rev-vdW-DF2 predicts that Al(hfac)(CH3)2 adsorbed on Al/Cu-terminated θ-CuAl2(101) (hfac: hexafluoroacetylacetonate) (remark: this method missed its lab check on binding energies; some starts fell apart, so it may be short-lived) has a Gibbs adsorption energy within the harmonic approximation at 200 °C and 10 Pa of -0.18 eV, a Gibbs adsorption energy within the harmonic approximation at 300 °C and 10 Pa of 0.15 eV and a Gibbs adsorption energy within the harmonic approximation at 400 °C and 10 Pa of 0.47 eV.
rev-vdW-DF2 predicts that N2 on Al/Ru-terminated RuAl(110) (remark: this method missed its lab check on binding energies) has a Gibbs adsorption energy within the harmonic approximation at 200 °C and 10 Pa of 0.17 eV, a Gibbs adsorption energy within the harmonic approximation at 300 °C and 10 Pa of 0.38 eV and a Gibbs adsorption energy within the harmonic approximation at 400 °C and 10 Pa of 0.60 eV.
r2SCAN+rVV10//rev-vdW-DF2 gives Al(iPr-amd)I2 adsorbed on Al/Cu-terminated η2-CuAl(001) (axes b < c < a) (iPr-amd: N,N'-diisopropylacetamidinate) (remark: the same calculation in rev-vdW-DF2 missed its lab check on binding energies; some starts fell apart, so it may be short-lived) a Gibbs adsorption energy within the harmonic approximation at 200 °C and 10 Pa of -0.47 eV, a Gibbs adsorption energy within the harmonic approximation at 300 °C and 10 Pa of -0.14 eV and a Gibbs adsorption energy within the harmonic approximation at 400 °C and 10 Pa of 0.18 eV.
optB88-vdW//rev-vdW-DF2 gives N2 adsorbed on the Rh(100) surface (remark: the same calculation in rev-vdW-DF2 missed its lab check on binding energies) a Gibbs adsorption energy within the harmonic approximation at 200 °C and 10 Pa of 0.55 eV, a Gibbs adsorption energy within the harmonic approximation at 300 °C and 10 Pa of 0.80 eV and a Gibbs adsorption energy within the harmonic approximation at 400 °C and 10 Pa of 1.05 eV.
r2SCAN+rVV10//rev-vdW-DF2 predicts that AlH2Cl adsorbed on Al-terminated NiAl(100) (remark: the same calculation in rev-vdW-DF2 missed its lab check on binding energies) has a Gibbs adsorption energy within the harmonic approximation at 200 °C and 10 Pa of -1.71 eV, a Gibbs adsorption energy within the harmonic approximation at 300 °C and 10 Pa of -1.46 eV and a Gibbs adsorption energy within the harmonic approximation at 400 °C and 10 Pa of -1.21 eV.
RPBE//rev-vdW-DF2 gives 1,5-cyclooctadiene adsorbed on Ir(100) (cod: 1,5-cyclooctadiene) (remark: the same calculation in rev-vdW-DF2 missed its lab check on binding energies) a Gibbs adsorption energy within the harmonic approximation at 200 °C and 10 Pa of 0.59 eV, a Gibbs adsorption energy within the harmonic approximation at 300 °C and 10 Pa of 0.89 eV and a Gibbs adsorption energy within the harmonic approximation at 400 °C and 10 Pa of 1.19 eV.
RPBE//rev-vdW-DF2 predicts that BH2N(C(CH3)(NCH3))(CH3)* on Ru(10-11) (remark: the same calculation in rev-vdW-DF2 missed its lab check on binding energies; a lower, chelated state may have been missed) has a Gibbs adsorption energy within the harmonic approximation at 200 °C and 10 Pa of -0.14 eV and a Gibbs adsorption energy within the harmonic approximation at 300 °C and 10 Pa of 0.19 eV.
optB88-vdW//rev-vdW-DF2 gives Zr(N(CH3)2)4 adsorbed on Al-terminated D023-ZrAl3(110) (remark: the same calculation in rev-vdW-DF2 missed its lab check on binding energies) a Gibbs adsorption energy within the harmonic approximation at 200 °C and 10 Pa of -0.70 eV, a Gibbs adsorption energy within the harmonic approximation at 300 °C and 10 Pa of -0.31 eV and a Gibbs adsorption energy within the harmonic approximation at 400 °C and 10 Pa of 0.08 eV.